Computed values

Compound, Symmetry, Case, Method, Sn isomer shift relative to CaSnO₃ or SnO₂ [mm/s], Mössbauer quadrupole splitting of tin [mm/s], Vzz(Sn) [×10²¹ V/m²], Quadrupole asymmetry parameter for tin
FeNiSn₄, P4/mcc, Mössbauer hyperfine parameters of 119Sn, r2SCAN meta-GGA, 2.19, 0.82, -9.78, 0.21
CoSnBr₆, C2/c, Mössbauer hyperfine parameters of 119Sn, r2SCAN+rVV10, 1.13, -0.02, 0.28, 0.03
NaSn2(AsO4)3, R-3c, 119Sn Mössbauer spectrum, r2SCAN meta-GGA, -0.23, -0.01, 0.076, 0.00
La2SnGe, P21/m, 119Sn Mössbauer spectrum, r2SCAN meta-GGA, 1.97, 1.56, -17.9, 0.55
PbSnAt₄, P2/m, Mössbauer hyperfine parameters of 119Sn, r2SCAN+rVV10, 3.92, 0.01, -0.143, 0.62
Ca2SnSe3, Immm, 119Sn Mössbauer spectrum, r2SCAN+rVV10, 3.92, 0.45, -5.47, 0.11
Mg7In12Sn, R-3, 119Sn Mössbauer spectrum, r2SCAN meta-GGA, 2.47, -1.02, 12.3, 0.00
InSnSe₂, R3̄m, Mössbauer hyperfine parameters of 119Sn, r2SCAN+rVV10, 3.55, 0.04, -0.50, 0.00